Calculated properties

Calculations on an unsupported (010) nanosheet comprising 6 cationic layers of orthorhombic Pca21-HfO2 (polar along c, peroxide formed by adding 1 O to each face of the 26 Å² cell) with r2SCAN+rVV10 (remark: not checked against measurements) yield an ECN of cation layer 1 from each surface, averaged over the two sides of 6.0, an ECN of cation layer 2 from each surface, averaged over the two sides of 6.2 and an ECN of cation layer 3 from each surface, averaged over the two sides of 6.8.
Calculations on a free-standing (001) slab of antipolar orthorhombic (Pbca) ZrO2 with 6 cation layers (Miller indices referred to a 10.1 × 5.3 × 5.1 Å cell, under -3% biaxial strain, clean surfaces) with r2SCAN+rVV10 (remark: not checked against measurements) yield an ECN of cation layer 1 from each surface, averaged over the two sides of 5.1, an ECN of cation layer 2 from each surface, averaged over the two sides of 6.7 and an ECN of cation layer 3 from each surface, averaged over the two sides of 6.8.
With r2SCAN+rVV10, we obtain for an unsupported (110) nanosheet comprising 8 cationic layers of orthorhombic Pca21-Hf0.5Zr0.5O2 (bare slab strained biaxially to -3%, with c as the polar axis and Hf planes alternating with Zr planes) (remark: not checked against measurements; it may have no barrier to the lower form; only metastable) an ECN of cation layer 1 from each surface, averaged over the two sides of 5.4, an ECN of cation layer 2 from each surface, averaged over the two sides of 6.7, an ECN of cation layer 3 from each surface, averaged over the two sides of 6.9 and an ECN of cation layer 4 from each surface, averaged over the two sides of 6.8.